Computed values

We ran r2SCAN+D3(BJ)-ATM on AlHg2KS4 (I222, orthorhombic) and found that its harmonic average of the effective mass of holes over crystal directions is 1.469 m0.

We ran BLYP+U on HgMnCa4O6 (C2/m, monoclinic) (remark: doubtful) and found that its harmonic average of the effective mass of holes over crystal directions is 2.025 m0.

We ran DFT (PBEsol) on Sr3Ba3S2Te2Se2 (P2/m, monoclinic) and found that its harmonic average of the effective mass of holes over crystal directions is 0.392 m0, its Voigt–Reuss–Hill shear modulus is 23.87 GPa, its Hill Young's modulus EH is 59.88 GPa, its highest Γ-point phonon frequency of the simulation cell is 220.1 cm-1, its formation energy referenced to the P2/m phases of Ba3STeSe and Sr3STeSe is 37.31 meV/atom and its ν (Hill average) is 0.254.

When InAlGa2P2Sb2 (P1) is calculated with DFT (r2SCAN), the harmonic average of the effective mass of holes over crystal directions is 0.190 m0, the Voigt–Reuss–Hill shear modulus is 38.71 GPa, the Hill Young's modulus EH is 97.00 GPa, the formation energy referenced to the C2 phases of InGa3P2Sb2 and InAl3P2Sb2 is 1.034 meV/atom, the ν (Hill average) is 0.253 and the HV (empirical estimate) is 5.846 GPa.

When GaAl3Se4TeS (Pm, monoclinic) is calculated with DFT (PBEsol) (remark: doubtful), the harmonic average of the effective mass of holes over crystal directions is 1.406 m0.

When Ca2NaKBr6 (R3, rhombohedral) is calculated with DFT (LDA), the harmonic average of the effective mass of holes over crystal directions is 0.878 m0.

We ran DFT (PBEsol) on BaYCuSe3 (P21/m) (remark: doubtful) and found that its harmonic average of the effective mass of holes over crystal directions is 0.735 m0.

When Rh3CoTe4Br4 (R3m, rhombohedral) is calculated with HLE17, the harmonic average of the effective mass of holes over crystal directions is 1.680 m0.

When a sheet of AsSe2 (C2/m) (5 layers) is calculated with r2SCAN+rVV10, the harmonic average of the effective mass of holes over crystal directions is 0.292 m0.

When CdLiCsO2 (P-1, triclinic) is calculated with DFT (r2SCAN) (remark: doubtful), the harmonic average of the effective mass of holes over crystal directions is 2.627 m0.

We ran rVV10 on La2HFCl4 (C2/m, monoclinic) (remark: doubtful) and found that its harmonic average of the effective mass of holes over crystal directions is 2.891 m0.

When CdK2CsF5 (Immm, orthorhombic) is calculated with DFT (PBEsol) (remark: doubtful), the harmonic average of the effective mass of holes over crystal directions is 1.892 m0.

We ran DFT (r2SCAN) on Ba2CN2BrCl (P1, triclinic) (remark: doubtful) and found that its harmonic average of the effective mass of holes over crystal directions is 7.038 m0.

When PdTl2ClBr3 (Amm2, orthorhombic) is calculated with DFT (PBEsol), the harmonic average of the effective mass of holes over crystal directions is 0.458 m0, the Voigt–Reuss–Hill shear modulus is 8.11 GPa, the Hill Young's modulus EH is 20.89 GPa, the ν (Hill average) is 0.288 and the longitudinal sound speed in the polycrystalline material is 2.158 km s⁻¹.

We ran AM05 on LuYCsBr7 (Amm2, orthorhombic) (remark: doubtful) and found that its harmonic average of the effective mass of holes over crystal directions is 0.802 m0.

When TiSnO4 (I41md) is calculated with revTPSS, the harmonic average of the effective mass of holes over crystal directions is 1.692 m0.